* clean Mo(110) surface, reaction [O]* + MoCl5 → Cl* + [O]MoCl4 at a full inhibitor layer of butanoic acid (bound by nPrCOOH → C4H7O* + O* + ½ H2; 3.9 per nm²), surface cell area 1.54 nm², p = 10 Pa: transition-state theory on rev-vdW-DF2//r2SCAN+rVV10 (remark: not checked against measurements; the adsorbed precursor is ionized, so this holds only at about one per cell; with estimated vibrations) kB T² d ln k/dT for the reaction from the adsorbed state at 400 °C 0.94 eV, decadic logarithm of the rate coefficient in s⁻¹ for reaction out of the adsorbed state at 400 °C 4.9
* Si(111) capped by a monolayer of H, one on each topmost Si, etch step (*Si)3SiF + F(g) → (*Si)2SiF2 + *Si• (F• breaking the Si-Si back bond), simulation cell with a 1.15 nm² cross-section parallel to the surface: r2SCAN+rVV10 (remark: its electronic state is in doubt; the etchant has already bound at the start; the saddle may be that of another motion) ΔZPE from the path's initial state to the transition state -0.03 eV, ZPE correction to ETS (referenced to separated reactants) 0.03 eV
* Ru(CH2CHCHCH2)(PhEt) adsorbed on Ru(0001) precovered with 10.1 H per nm², 1.59 nm² cell, PhEt: ethylbenzene: rev-vdW-DF2 (remark: the search may have missed a lower arrangement of the layer) shortest bond from adsorbate Ru to surface Ru 2.57 Å, shortest interfacial C–Ru bond, adsorbate C to surface Ru 2.17 Å, longest Ru-C bond length in the adsorbate 2.44 Å, maximum C–C bond distance in the adsorbate 1.54 Å, Ru–H bond length in the adsorbate 1.82 Å, C–H bond length in the adsorbate 1.18 Å
* bare RuAl(110), surface Ru atom (bonded to 6 Al and 4 Ru, and to S of the adsorbate; 0.2 Å above the adsorbate-free surface's top heavy atom) beside intact adsorbed thiophene, coverage 1.00 per nm²: r2SCAN ΔSCF on r2SCAN+rVV10 geometries (remark: its lab check passed, but had no case like this; at best metastable, as a reacted form is lower) ΔBE(Ru 3d5/2) vs. the substrate peak 0.23 eV, initial-state component of the Ru 3d5/2 binding energy shift with respect to the substrate line 0.26 eV, core-hole screening contribution to the Ru 3d5/2 BE shift relative to the substrate signal -0.03 eV
* the gas-phase reaction Al(vinyl)Cl2 → AlHCl2 + C2H2: ωB97M-V//PBE0-D3(BJ) (remark: not checked against measurements) ΔH_rxn at 298 K 188.5 kJ/mol, ΔGr at 298 K and 1 bar 148 kJ/mol, ΔGr at 500 K and 1 bar 119 kJ/mol, ΔGr at 700 K and 1 bar 90 kJ/mol
* As in place of one Si atom in the top plane of the Mo/Si-terminated tetragonal MoSi2(110) surface: rev-vdW-DF2 (remark: this method missed its lab check on pure metals) substitutional impurity formation energy (μ_As set by gaseous AsH3 minus 3/2 H2, μ_Si by bulk solid Si) -0.74 eV, segregation energy ΔE_seg referenced to a like site 4.5 Å beneath the surface (negative values favour this site) -0.67 eV
* 4H-SiC(0001), with one H on each top Si atom, after adsorbing 1.0 HF per nm², simulation cell with a 0.98 nm² cross-section parallel to the surface: r2SCAN+rVV10 (remark: a rebuilt layer, which a real surface needn't reach; from a provisional projection; on the hexagonally stacked one of this polytype's two terraces) mean H-Si ICOHP for added H bonded to 1 Si -6.72 eV, ICOBI_avg (H–Si) for added H with 1 H–Si bonds 0.81
* rearranged form of bare monoclinic HfO2(001), recoil ejection of O from the surface, kick 25° from the outward normal at a random open azimuth to the O atom, which has 2 O-Hf bonds to the surface and is outermost, 1.06 nm² cell at 0 K: DFT (r2SCAN) mean length of its O-Hf bonds to the surface (before the kick) 1.94 Å, initial Bader charge of the O recoil atom -1.20 e, average QTAIM charge of the Hf atoms directly bonded to it before the impulse 2.55 e
* one K atom on free-standing monolayer 1H-MoSe2 with two Se vacancies, one in each face and as close as they can be: r2SCAN+rVV10 (remark: this method missed its lab check) binding energy at the global-minimum site with respect to the free atom, positive if bound 2.70 eV, relative energy of the deepest site (zero: K atom in its bulk) -1.78 eV, energy at the most stable site relative to an adatom on the pristine sheet -1.09 eV
* W on the Se sublattice in 2D Janus WSSe (2H, free-standing monolayer): rev-vdW-DF2 (remark: such values missed their lab check) (0/1-) thermodynamic transition level above the valence band edge 1.65 eV, (0/1-) thermodynamic transition level below the conduction band edge 0.09 eV, absolute (0/-1) transition level (vacuum level = 0) -3.99 eV
* N(CH3)2 adsorbed on Ru/Si-terminated CsCl-type RuSi(110): optB88-vdW//rev-vdW-DF2 (remark: the same calculation in rev-vdW-DF2 missed its lab check) reaction energy to form it from the gases CH4, NH3 and H2 1.39 eV
* amorphous Al2O3 layer on beta-Ga2O3(-201), O atom (bonded to 2 Al at 1.76 to 1.78 Å with an angle of 126°; 1.0 Å into the amorphous Al2O3 from the interface) in a stack: hybrid DFT (HSE06) (remark: one small model of the interface; the glass has partly ordered) net charge on O from ground-state IAO population analysis -0.90 e
* freestanding Hf0.5Zr0.5O2 membrane with (101) faces and 16 cation layers, derived from the polar oIII polymorph (Pca2_1), polar c axis, layer-by-layer Hf/Zr ordering, no adsorbates: r2SCAN+rVV10 (remark: not checked against measurements; it may have no barrier to the lower form; only metastable) layer-resolved ECoN, cation layer 1 from the positive (P+) polar surface 5.2, layer-resolved ECoN, cation layer 2 from the positive (P+) polar surface 6.6, layer-resolved ECoN, cation layer 3 from the positive (P+) polar surface 6.6, layer-resolved ECoN, cation layer 4 from the positive (P+) polar surface 6.6, layer-resolved ECoN, cation layer 5 from the positive (P+) polar surface 6.6, layer-resolved ECoN, cation layer 6 from the positive (P+) polar surface 6.5
* V_O defect in amorphous In-Ga-Zn oxide, In/Ga/Zn = 2/1/1, Δμ = 0 relative to ½O2, EF = CBM, sample 4 with 171 atoms: DD-PBE0 (remark: a learned potential made the glass; not checked against measurements; the highest saddle's energy is only estimated; corrected for the glass's own relaxation) E_form,min + E_mig (long-range), charge +2 3.59 eV
* perovskite-phase BaTiO3 with Ca occupying 3 of the Ba sites in 8 formula units, one quasi-random cell, stress-free, space group Pmm2: DD-PBE0 on r2SCAN+rVV10 geometries (remark: not checked against measurements) computed band gap 3.5 eV
* an isolated pair of neutral F and Bi atoms, lowest electronic state found, head-on collision, by centre-of-mass energy: scalar-relativistic ωB97M-V (remark: not checked against measurements) apsis of the collision at 300 eV 0.750 Å, apsis of the collision at 1000 eV 0.527 Å, apsis of the collision at 3000 eV 0.3574 Å
* gas-phase reaction WCl5 + SiH4 → WHCl4 + SiH3Cl: ωB97M(2)//PBE0-D3(BJ) (remark: not checked against measurements; spin-orbit coupling is treated only roughly) enthalpy of activation, ΔH‡, at T = 298 K for a single step, with separated reactants as the zero of enthalpy 59.3 kJ/mol
* (100)-oriented Si0.5Ge0.5 with a 2×1 surface whose dimer atoms each carry one H, etch step (*Si)2(*SiH)Ge(OH) + H2O(g) → (*Si)(*SiH)Ge(OH)2 + *SiH (H2O breaking the Ge-Si back bond), cleavage of the 2.42 Å bond of the Ge initially coordinated by O at 1.81 Å and Si at 2.40, 2.42 and 2.46 Å, cell area 1.22 nm²: HSE06-D3(BJ)//r2SCAN+rVV10 (remark: not checked against measurements; one random arrangement of the alloy) ΔE_ads prior to reaction (< 0 when bound) -0.46 eV, E(product) − E(separated reactants) 0.44 eV
* SiHF3 on the Si-terminated (110) surface of Mo3Si: optB88-vdW//rev-vdW-DF2 (remark: the same calculation in rev-vdW-DF2 missed its lab check on binding energies) Gibbs adsorption energy within the harmonic approximation at 200 °C and 10 Pa 0.48 eV, Gibbs adsorption energy within the harmonic approximation at 300 °C and 10 Pa 0.73 eV, Gibbs adsorption energy within the harmonic approximation at 400 °C and 10 Pa 0.98 eV
* the reaction Ta(N(CH3)2)* → Ta* + N(CH3)2* on N-terminated ε-TaN(10-11): optB88-vdW//rev-vdW-DF2 (remark: the same calculation in rev-vdW-DF2 missed its lab check) reaction barrier measured from the adsorbed reactant 0.98 eV
* Ir interstitial in carbon-doped oxide (SiCOH) with CH3:Si = 2:3, charge q = +2, EF − E_VBM = Eg/2, mean of the per-cell minimum-energy sites: DFT (r2SCAN) (remark: not checked against measurements; the glass is a bond-switching model) insertion energy relative to bulk Ir 8.00 eV, E_sol vs. isolated Ir atom 0.89 eV
* gas-phase reaction GeH2(NCMe) → GeH2 + MeCN, NCMe: acetonitrile: a collision-limit estimate on PBE0-D3(BJ) (remark: not checked against measurements) common logarithm of an upper bound on the high-pressure-limit rate constant in s⁻¹ at 200 °C 7.7, common logarithm of an upper bound on the high-pressure-limit rate constant in s⁻¹ at 300 °C 9.1, common logarithm of an upper bound on the high-pressure-limit rate constant in s⁻¹ at 400 °C 10.1
* third transition state in the aqueous cleavage of the Ge-Si bond of GeH(SiH3)F-SiH3 (a cluster model of SiGe) by F⁻, 3 further explicit waters, etchant at 1 mol/L, associative path; at this point: H transfer: ωB97M-V/SMD//B3LYP-D4 charge of the central Ge in Knizia's intrinsic atomic orbital scheme 1.09 e, IAO partial charge of the leaving silicon atom -0.07 e
* TiF4 adsorbed on TiN(100) exposing both N and Ti atoms: rev-vdW-DF2 (remark: this method missed its lab check on binding energies) Gibbs adsorption energy within the harmonic approximation at 200 °C and 10 Pa -1.65 eV, Gibbs adsorption energy within the harmonic approximation at 300 °C and 10 Pa -1.38 eV, Gibbs adsorption energy within the harmonic approximation at 400 °C and 10 Pa -1.10 eV